First-principles data

HSE06+D3(BJ) run on Pt3TeS3Se2 (P3m1), neutral F in an interstitial position (F_i), supercell of 36 atoms finished: density of states within about 0.4 eV of the Fermi energy = 0.101 states/eV per atom
rev-vdW-DF2 run on HfPt9Zn2 (P4/mmm) finished: density of states within about 0.4 eV of the Fermi energy = 0.690 states/eV per atom
PBEsol run on Ir2ZnGa (Fm-3m), Ge substituting for Ga (Ge_Ga), 1/8 substitution finished: density of states within about 0.4 eV of the Fermi energy = 0.272 states/eV per atom
vdW-DF run on TiNb2C2 (C2/c) finished: density of states within about 0.4 eV of the Fermi energy = 0.531 states/eV per atom
MS-PBEl run on SrPt3Ga2 (P6/mmm) (remark: doubtful) finished: density of states within about 0.4 eV of the Fermi energy = 0.237 states/eV per atom
PBEsol run on FeNi2W (P4/mmm), Mn substituting for Fe, 25% Mn finished: density of states within about 0.4 eV of the Fermi energy = 0.820 states/eV per atom
PBEsol run on Sc2Cu4Ga3Al (P-4m2), Ge substituting for Al (Ge_Al), 1/4 substitution finished: density of states within about 0.4 eV of the Fermi energy = 0.500 states/eV per atom
r²SCAN run on In3Ga3P4Sb2 (P1), neutral missing Ga atom (V_Ga) (next to 1 In, 1 P and 2 Sb), supercell of 36 atoms finished: density of states within about 0.4 eV of the Fermi energy = 0.252 states/eV per atom